Computed values

formula	system	theory	remark	C_Q(¹⁷O) [MHz]	EFG asymmetry parameter η
reduced-density amorphous InGaZnO4 (ρ = 5.53 g cm⁻³)	O atom (bonded to 2 Ga and 1 Zn; 3.70 Å from the defect) at an O vacancy holding one H (charge +1; as H on metal; the missing O was bonded to 1 Ga and 3 Zn; nearest metals Ga at 1.9 Å, Zn at 2.1 Å, Zn at 2.7 Å, Zn at 3.3 Å and Zn at 3.4 Å)	r2SCAN meta-GGA	such values missed their lab check; a learned potential made the glass	5.68	0.31